DFT results

Compound  Case  Functional  Zero-point correction to the co-adsorption energy of both molecules before reaction [eV]  Change in zero-point energy from the separated reactants to the separated products [eV]
beta-Si₃N₄ (0001) surface bearing 6.0 NH₂ and 6.0 NH per nm²  etch step (*N)2(*NH)SiF + HF(g) + H2O(g) → (*N)(*NH)SiF2 + *NH + H2O(g) (HF breaking the Si-N back bond (to *N), with H2O as the proton's relay), lateral cell area of 1.50 nm²  r2SCAN+rVV10  0.16  0.12